Computed values

A neutral Zn antisite on the Ni site in NiZnAs (P4/nmm, no. 129) (24 atoms per supercell) was studied in LDA, where its DOS within ~0.4 eV of E$_F$ equals 0.380 states/eV per atom.